Computed values

gaseous SnCl3(SMe)⁻, doublet, anion of: trichloro(methanethiolato)tin | ωB97X-D3(BJ) | minimum Sn–Cl distance between central atom and ligand: 2.405 Å | maximum centre-to-ligand Sn–Cl distance: 2.523 Å | Sn–S distance: 2.417 Å | smallest angle subtended at tin by two bonded chlorine atoms: 99 deg | max. bond angle Cl-Sn-Cl: 151 deg | narrowest Cl–Sn–S angle: 95 deg
gaseous SnCl3(NHtBu)⁻, doublet, anion of: (tert-butylamido)trichlorotin | ωB97X-D3(BJ) | minimum Sn–Cl distance between central atom and ligand: 2.436 Å | maximum centre-to-ligand Sn–Cl distance: 2.536 Å | Sn–N distance: 2.034 Å | smallest angle subtended at tin by two bonded chlorine atoms: 102 deg | max. bond angle Cl-Sn-Cl: 146 deg | narrowest Cl–Sn–N angle: 90 deg
gaseous SnCl4(OH2)⁻, doublet, in loosely held pieces, anion of: aquatetrachlorotin | ωB97X-D3(BJ) | smallest Sn–Cl separation: 2.374 Å | Sn–O distance: 4.252 Å
gaseous SnCl3(NHiPr) | PBE0-D3(BJ) | smallest Sn-Cl interatomic distance, central atom to ligand: 2.302 Å | max. Sn-Cl bond length (central atom to ligand): 2.320 Å | R(Sn-N), central atom-ligand: 1.995 Å | intrinsic atomic orbital charge on the central Sn: 1.34 e | net atomic charge of the central tin atom by Bader partitioning: 2.08 e
gaseous SnCl4(py)⁺, doublet, in loosely held pieces, cation of: tetrachloro(pyridine)tin | ωB97X-D3(BJ) (remark: DFT may falsely share the charge between the ion's pieces) | smallest Sn–Cl separation: 2.246 Å | Sn–N distance: 3.476 Å
gaseous SnCl2(NEt2), name: dichloro(diethylamido)tin | ωB97X-D3(BJ) | minimum Sn–Cl distance between central atom and ligand: 2.401 Å | maximum centre-to-ligand Sn–Cl distance: 2.411 Å | Sn–N distance: 2.331 Å | Cl–Sn–Cl interatomic angle: 97 deg | narrowest Cl–Sn–N angle: 84 deg | θ_max(Cl–Sn–N): 90 deg
gaseous SnCl3(OtBu) | PBE0-D3(BJ) | smallest Sn-Cl interatomic distance, central atom to ligand: 2.290 Å | max. Sn-Cl bond length (central atom to ligand): 2.302 Å | R(Sn-O), central atom-ligand: 1.927 Å | intrinsic atomic orbital charge on the central Sn: 1.43 e | net atomic charge of the central tin atom by Bader partitioning: 2.17 e
gaseous SnCl3(NC4H8), NC4H8: pyrrolidino | PBE0-D3(BJ) | smallest Sn-Cl interatomic distance, central atom to ligand: 2.301 Å | max. Sn-Cl bond length (central atom to ligand): 2.319 Å | R(Sn-N), central atom-ligand: 1.992 Å | intrinsic atomic orbital charge on the central Sn: 1.35 e | net atomic charge of the central tin atom by Bader partitioning: 2.08 e
gaseous SnCl4(thf), name: tetrachloro(tetrahydrofuran)tin | ωB97X-D3(BJ) | minimum Sn–Cl distance between central atom and ligand: 2.298 Å | maximum centre-to-ligand Sn–Cl distance: 2.317 Å | Sn–O distance: 2.337 Å | smallest angle subtended at tin by two bonded chlorine atoms: 98 deg | max. bond angle Cl-Sn-Cl: 118 deg | narrowest Cl–Sn–O angle: 81 deg
gaseous SnCl4(NHMe2)⁺, doublet, in loosely held pieces, cation of: tetrachloro(dimethylamine)tin | ωB97X-D3(BJ) | smallest Sn–Cl separation: 2.251 Å | Sn–N distance: 4.196 Å
gaseous SnCl4⁺, doublet, cation of: tin tetrachloride | ωB97X-D3(BJ) | minimum Sn–Cl distance between central atom and ligand: 2.223 Å | maximum centre-to-ligand Sn–Cl distance: 2.360 Å | smallest angle subtended at tin by two bonded chlorine atoms: 69 deg | max. bond angle Cl-Sn-Cl: 122 deg
gaseous SnCl4(NCMe), NCMe: acetonitrile | PBE0-D3(BJ) | smallest Sn-Cl interatomic distance, central atom to ligand: 2.307 Å | max. Sn-Cl bond length (central atom to ligand): 2.328 Å | R(Sn-N), central atom-ligand: 2.517 Å | intrinsic atomic orbital charge on the central Sn: 1.31 e | net atomic charge of the central tin atom by Bader partitioning: 2.14 e
gaseous SnCl3(dmae), dmae: 2-dimethylaminoethoxo | PBE0-D3(BJ) | smallest Sn-Cl interatomic distance, central atom to ligand: 2.328 Å | max. Sn-Cl bond length (central atom to ligand): 2.345 Å | R(Sn-O), central atom-ligand: 1.973 Å | R(Sn-N), central atom-ligand: 2.382 Å | intrinsic atomic orbital charge on the central Sn: 1.39 e | net atomic charge of the central tin atom by Bader partitioning: 2.19 e
gaseous SnCl3(OEt) | PBE0-D3(BJ) | smallest Sn-Cl interatomic distance, central atom to ligand: 2.288 Å | max. Sn-Cl bond length (central atom to ligand): 2.299 Å | R(Sn-O), central atom-ligand: 1.933 Å | intrinsic atomic orbital charge on the central Sn: 1.44 e | net atomic charge of the central tin atom by Bader partitioning: 2.17 e
gaseous SnCl2(NEt2)⁺, singlet, in loosely held pieces, cation of: dichloro(diethylamido)tin | ωB97X-D3(BJ) | smallest Sn–Cl separation: 2.373 Å | Sn–N distance: 4.788 Å
gaseous SnCl2(NH3)⁻, doublet, in loosely held pieces, anion of: amminedichlorotin | ωB97X-D3(BJ) | smallest Sn–Cl separation: 2.485 Å | Sn–N distance: 3.912 Å
gaseous SnCl2(OH)⁺, singlet, cation of: dichloro(hydroxo)tin | ωB97X-D3(BJ) | minimum Sn–Cl distance between central atom and ligand: 2.210 Å | maximum centre-to-ligand Sn–Cl distance: 2.220 Å | Sn–O distance: 1.884 Å | Cl–Sn–Cl interatomic angle: 123 deg | narrowest Cl–Sn–O angle: 116 deg | θ_max(Cl–Sn–O): 122 deg
gaseous SnCl2(OMe2)⁻, doublet, in loosely held pieces, anion of: dichloro(dimethyl ether)tin | ωB97X-D3(BJ) | smallest Sn–Cl separation: 2.479 Å | Sn–O distance: 4.982 Å